Simulation summary

- SrCaMgSi2O7 (P21): DFT-r2SCAN rms vibrational amplitude of strontium along a single axis at T = 298 K 0.089 angstrom, rms vibrational amplitude of calcium along a single axis at T = 298 K 0.109 angstrom, rms vibrational amplitude of magnesium along a single axis at T = 298 K 0.082 angstrom, rms vibrational amplitude of silicon along a single axis at T = 298 K 0.075 angstrom, rms vibrational amplitude of oxygen along a single axis at T = 298 K 0.104 angstrom
- cesium fluorosulfate (P21/c): DFT-r2SCAN rms vibrational amplitude of cesium along a single axis at T = 298 K 0.163 angstrom, rms vibrational amplitude of sulfur along a single axis at T = 298 K 0.156 angstrom, rms vibrational amplitude of oxygen along a single axis at T = 298 K 0.213 angstrom, rms vibrational amplitude of fluorine along a single axis at T = 298 K 0.240 angstrom
- MgCdS2 (P3m1): DFT-r2SCAN rms vibrational amplitude of magnesium along a single axis at T = 298 K 0.116 angstrom, rms vibrational amplitude of cadmium along a single axis at T = 298 K 0.128 angstrom, rms vibrational amplitude of sulfur along a single axis at T = 298 K 0.112 angstrom
- IrBiS (P213): DFT-r2SCAN rms vibrational amplitude of bismuth along a single axis at T = 298 K 0.061 angstrom, rms vibrational amplitude of iridium along a single axis at T = 298 K 0.058 angstrom, rms vibrational amplitude of sulfur along a single axis at T = 298 K 0.066 angstrom
- Ba2Mn3As2O2 (I4/mmm): DFT-r2SCAN rms vibrational amplitude of barium along a single axis at T = 298 K 0.087 angstrom, rms vibrational amplitude of manganese along a single axis at T = 298 K 0.094 angstrom, rms vibrational amplitude of arsenic along a single axis at T = 298 K 0.088 angstrom, rms vibrational amplitude of oxygen along a single axis at T = 298 K 0.099 angstrom
- M'-europium orthotantalate: DFT-r2SCAN rms vibrational amplitude of europium along a single axis at T = 298 K 0.063 angstrom, rms vibrational amplitude of tantalum along a single axis at T = 298 K 0.057 angstrom, rms vibrational amplitude of oxygen along a single axis at T = 298 K 0.078 angstrom
- Bi2PtRuZr2 (I-42d): DFT-r2SCAN rms vibrational amplitude of zirconium along a single axis at T = 298 K 0.068 angstrom, rms vibrational amplitude of ruthenium along a single axis at T = 298 K 0.067 angstrom, rms vibrational amplitude of platinum along a single axis at T = 298 K 0.070 angstrom, rms vibrational amplitude of bismuth along a single axis at T = 298 K 0.069 angstrom
- RuMoP (Pnma): DFT-r2SCAN rms vibrational amplitude of molybdenum along a single axis at T = 298 K 0.059 angstrom, rms vibrational amplitude of ruthenium along a single axis at T = 298 K 0.053 angstrom, rms vibrational amplitude of phosphorus along a single axis at T = 298 K 0.060 angstrom